According to GGA-PBEsol, the FePdAs2Se2 (100) surface in P21 (17.5 Å film) (remark: doubtful) has a workfunction of 4.84 eV.